Calculated properties

| Crystal | Symmetry | Case | Functional | Result |
|---|---|---|---|---|
| Cr2ZrS4 | - | (001) slab, thickness t ≈ 11 Å (ordered-cell indices) | PBEsol+SOC | work function 4.49 eV |
| MgAcReO6 | P312 | (11-20) surface, 5.2 Å film | r²SCAN | surface energy 0.81 J/m² |